DFT results

Formula & Functional & Remark & Result \\
\hline
the reaction MoBr4* → MoBr3* + Br* on Mo(321) & rev-vdW-DF2 & it probably has a faster way to split; further bonds break past the saddle & Mo-Br distance in the transition state (breaking bond) 2.91 Å; magnitude of the transition state's imaginary frequency (rigid slab) 21 cm-1; net Bader charge on the adsorbate in the transition state -1.58 e; zero-point correction to the forward barrier -0.01 eV \\
splitting of surface-bound Mo(NH₂)Br₃ into surface-bound Mo(NH₂)Br₂ and one bromine adatom on the (001) face of beta-Mo₂N terminated by molybdenum and nitrogen & rev-vdW-DF2 & - & Mo-Br distance in the transition state (breaking bond) 3.46 Å; magnitude of the transition state's imaginary frequency (rigid slab) 31 cm-1; net Bader charge on the adsorbate in the transition state -1.22 e; zero-point correction to the forward barrier -0.02 eV \\
elementary step MoO₂Br₂* + SiCl₃* → MoO₂Br* + SiBrCl₃* on Si-terminated tetragonal MoSi₂(112) & rev-vdW-DF2 & further bonds break past the saddle & Mo-Br distance in the transition state (breaking bond) 3.60 Å; Br-Si distance in the transition state (forming bond) 2.72 Å; magnitude of the transition state's imaginary frequency (rigid slab) 158 cm-1; net Bader charge on the adsorbate in the transition state -2.49 e; zero-point correction to the forward barrier -0.02 eV \\
MoBr₄* → MoBr₃* + Br* on the Si-terminated Mo₃Si(110) surface & rev-vdW-DF2 & it probably has a faster way to split & Mo-Br distance in the transition state (breaking bond) 2.91 Å; magnitude of the transition state's imaginary frequency (rigid slab) 20 cm-1; net Bader charge on the adsorbate in the transition state -1.18 e; zero-point correction to the forward barrier -0.01 eV \\